Relaxed structures from a DFT study of the gas-phase ligand exchange Sn(N(CH3)2)4 + Zn(C2H5)2 → Sn(N(CH3)2)3(C2H5) + Zn(N(CH3)2)(C2H5)

They can include metastable forms and fragments. Learned potentials proposed many of the starting structures.

A free molecule (8 C, 23 H, 3 N and 1 Sn atoms, singlet), relaxed in ωB97X-D3(BJ):
35
pbc="F F F"
Sn 0.043 0.181 -0.253
C 1.298 0.933 -1.799
H 0.928 1.934 -2.07
H 1.182 0.301 -2.694
C 2.76 0.986 -1.345
H 3.133 -0.012 -1.065
H 2.882 1.634 -0.462
H 3.42 1.378 -2.136
C -0.05 -2.394 1.264
H -0.963 -2.932 0.93
H 0.618 -3.143 1.73
H -0.347 -1.679 2.048
N 0.627 -1.702 0.185
C 1.029 -2.584 -0.89
H 1.739 -3.351 -0.524
H 1.542 -2.02 -1.685
H 0.178 -3.126 -1.356
C -0.487 2.357 1.744
H 0.199 3.21 1.555
H -1.354 2.463 1.073
H -0.853 2.459 2.784
N 0.146 1.069 1.546
C 1.311 0.862 2.381
H 1.034 0.877 3.453
H 1.766 -0.117 2.166
H 2.091 1.64 2.236
C -2.895 -0.062 0.198
H -3.14 -1.136 0.058
H -2.54 0.072 1.232
H -3.84 0.505 0.093
N -1.901 0.422 -0.74
C -2.302 0.267 -2.123
H -2.509 -0.787 -2.406
H -1.52 0.65 -2.799
H -3.224 0.845 -2.33

The products' complex (12 C, 34 H, 4 N, 1 Sn and 1 Zn atoms, singlet), relaxed in ωB97X-D3(BJ):
52
pbc="F F F"
Sn 0.709 0.526 0.306
C 2.143 -1.376 2.135
H 1.785 -1.509 3.177
H 2.796 -2.24 1.901
H 2.767 -0.468 2.127
N 1.06 -1.259 1.185
C 0.126 -2.349 1.258
H -0.379 -2.421 2.246
H -0.675 -2.26 0.503
H 0.614 -3.328 1.076
C 1.257 -1.84 -1.887
H 0.976 -2.437 -2.776
H 1.228 -2.491 -1.007
H 2.31 -1.523 -2.027
N 0.379 -0.686 -1.718
C 0.442 0.113 -2.941
H 0.135 -0.474 -3.829
H 1.465 0.484 -3.143
H -0.222 0.989 -2.884
C 1.067 2.984 2.206
H 1.451 3.386 1.258
H 0.21 3.626 2.509
H 1.86 3.14 2.968
N 0.704 1.596 2.079
C 0.264 1.037 3.332
H 1.061 1.073 4.105
H -0.024 -0.018 3.209
H -0.612 1.573 3.758
C -2.196 0.507 1.189
H -3.273 0.488 0.944
H -1.94 -0.447 1.671
H -2.016 1.317 1.915
N -1.406 0.697 -0.032
C -1.728 2.011 -0.601
H -1.151 2.197 -1.518
H -1.498 2.822 0.115
H -2.801 2.078 -0.853
Zn -1.534 -0.951 -1.272
C -3.044 -2.176 -1.568
H -3.677 -1.779 -2.382
H -3.689 -2.173 -0.671
C -2.615 -3.614 -1.901
H -2 -4.055 -1.097
H -3.475 -4.292 -2.054
H -2.006 -3.655 -2.82
C 2.259 1.653 -0.658
H 2.791 0.948 -1.315
H 2.955 1.914 0.155
C 1.861 2.912 -1.435
H 1.312 3.633 -0.809
H 2.751 3.435 -1.826
H 1.221 2.683 -2.299

The reactants' complex (12 C, 34 H, 4 N, 1 Sn and 1 Zn atoms, singlet), relaxed in ωB97X-D3(BJ):
52
pbc="F F F"
Sn 0.111 0.56 1.062
C -2.392 -0.895 0.259
H -2.78 -1.621 -0.478
H -2.922 -1.066 1.216
H -2.647 0.108 -0.106
N -0.947 -1.04 0.389
C -0.572 -2.355 0.904
H -0.827 -3.136 0.168
H -1.087 -2.596 1.854
H 0.512 -2.408 1.077
C 0.181 -0.424 3.89
H -0.247 0.351 4.559
H 0.793 -1.099 4.518
H -0.655 -1.018 3.49
N 0.975 0.132 2.813
C 2.07 0.965 3.272
H 1.733 1.815 3.9
H 2.626 1.381 2.417
H 2.785 0.373 3.874
C -1.71 2.777 0.046
H -1.577 3.87 -0.064
H -1.427 2.306 -0.904
H -2.792 2.59 0.202
N -0.902 2.273 1.14
C -1.266 2.813 2.435
H -0.612 2.409 3.222
H -1.153 3.914 2.443
H -2.315 2.586 2.713
C 1.789 1.88 -1.055
H 2.488 2.505 -0.466
H 2.238 1.709 -2.048
H 0.862 2.448 -1.203
N 1.512 0.601 -0.409
C 2.736 -0.158 -0.155
H 2.509 -1.092 0.376
H 3.469 0.414 0.444
H 3.212 -0.432 -1.112
Zn 0.12 -0.753 -1.73
C -1.072 0.489 -2.772
H -0.609 1.49 -2.879
H -2.043 0.671 -2.276
C -1.341 -0.079 -4.177
H -1.855 -1.054 -4.128
H -1.968 0.582 -4.806
H -0.403 -0.253 -4.732
C 1.154 -2.444 -2.017
H 1.57 -2.85 -1.075
H 2.041 -2.214 -2.639
C 0.333 -3.538 -2.719
H -0.554 -3.831 -2.13
H 0.905 -4.466 -2.91
H -0.048 -3.192 -3.695
